| compound | symmetry | system | method | remark | result |
|---|---|---|---|---|---|
| HfO4Zr | Pc, #7 | Al_Zr–Ga_Hf complex, modeled as an ordered alloy | r2SCAN meta-GGA | the host may rearrange around Al_Zr–Ga_Hf(0) | binding energy (positive if they attract) (Al_Zr(0) + Ga_Hf(0) → Al_Zr–Ga_Hf(0)) 0.63 eV |
| alpha-quartz GeO2 | P3121, #152 | V_Ge–V_O complex | r2SCAN meta-GGA | v_Ge–v_O can rearrange into a lower defect; v_Ge can rearrange into a lower defect | binding energy (positive if they attract) (v_Ge(0) + v_O(+1) → v_Ge–v_O(+1)) 4.01 eV; binding energy (positive if they attract) (v_Ge(-2) + v_O(0) → v_Ge–v_O(-2)) 3.17 eV |
| beta-Ga2O3 | C2/m | Ca on Ga's site next to a vacancy of Ga | r2SCAN meta-GGA | Ca_Ga–v_Ga(-3) may not be converged; Ca_Ga–v_Ga can rearrange into a lower defect; the host may rearrange around v_Ga(-2); v_Ga can rearrange into a lower defect | binding energy (positive if they attract) (Ca_Ga(-1) + v_Ga(-2) → Ca_Ga–v_Ga(-3)) -0.13 eV |
| monoclinic HfO2 | - | S_O–W_Hf complex | PBE0 | a level of S_O–W_Hf may be missing | binding energy (positive if they attract) (S_O(+2) + W_Hf(+2) → S_O–W_Hf(+4)) -0.68 eV; binding energy (positive if they attract) (S_O(0) + W_Hf(+2) → S_O–W_Hf(+2)) 0.39 eV; binding energy (positive if they attract) (S_O(0) + W_Hf(+1) → S_O–W_Hf(+1)) 0.42 eV; binding energy (positive if they attract) (S_O(0) + W_Hf(0) → S_O–W_Hf(0)) 0.65 eV; binding energy (positive if they attract) (S_O(0) + W_Hf(-1) → S_O–W_Hf(-1)) 1.07 eV |
| GaN | - | Cd_Ga–Zn_Ga complex | r2SCAN meta-GGA | - | binding energy (positive if they attract) (Cd_Ga(0) + Zn_Ga(0) → Cd_Ga–Zn_Ga(0)) 0.21 eV; binding energy (positive if they attract) (Cd_Ga(0) + Zn_Ga(-1) → Cd_Ga–Zn_Ga(-1)) 0.20 eV; binding energy (positive if they attract) (Cd_Ga(-1) + Zn_Ga(-1) → Cd_Ga–Zn_Ga(-2)) -0.49 eV |
| alpha-quartz O2Si | - | O_i–O_i complex | PBE0 | O_i–O_i(-3) is lower with its parts further apart; O_i–O_i(-3) may not be converged | binding energy (positive if they attract) (O_i(-2) + O_i(-1) → O_i–O_i(-3)) -1.73 eV |
| m-O2Zr | - | F_O–V_Zr complex | HSE06 hybrid DFT | the host may rearrange around F_O–v_Zr(+1); F_O–v_Zr can rearrange into a lower defect; the host may rearrange around v_Zr(0); v_Zr can rearrange into a lower defect | binding energy (positive if they attract) (Fermi level at the host's own trapped hole's level) 0.40 eV |
| wurtzite AlN | P63mc | C on N's site next to Ti on Al's site | HSE06 hybrid DFT | C_N–Ti_Al(+4) may not be converged | binding energy (positive if they attract) (C_N(+3) + Ti_Al(+1) → C_N–Ti_Al(+4)) -0.82 eV |